Computed values

Task: estimate the PBEsol result for Cu$_{3}$Pb [I4/mmm].
Answer: cell volume per atom 14.8 A^3/atom

Task: estimate the HSE06 result for B2 IrAl.
Answer: cell volume per atom 13.3 A^3/atom

Q: What does PBEsol give for La2ZnIrO6 [P21/c]?
A: The cell volume per atom is 12.4 A^3/atom.

Task: estimate the PET-OMat-S+D3(BJ) (machine-learned potential) result for CsKS [Pnma].
Answer: cell volume per atom 34.3 A^3/atom